Computed values

crystal; symmetry; case; method; remark; result
CrRh3; -; (100) film, about 8 Å thick; DFT (r2SCAN); doubtful; net magnetic moment μ 0.51 μB per atom
Au5Cu4Al; P4/mmm, #123; -; optPBE-vdW; -; average DOS within approximately ±0.4 eV of the Fermi level 0.286 states/eV per atom
Co3Zn; P-6m2, #187; -; PBEsol+DMFT; -; "long-time d-shell moment in the paramagnet (maximum over sites) 0.736 μ_B; largest instantaneous d-electron local moment 1.616 μ_B"
Ag2Ga2SeTe3; C2, #5; -; DFT (PBEsol); -; bulk modulus B 52 GPa